DFT results

Task: estimate the r²SCAN result for Ca1 Co1 N1 (P4/mmm).
Answer: largest local moment 1.36 μ_B, μ_0M_s 0.00 T and energy of the lowest non-ferromagnetic order relative to the ferromagnetic state -281 meV per magnetic atom

Q: What does r²SCAN give for Li3 S4 Ta1 (P63mc)?
A: The bulk modulus K is 21 GPa.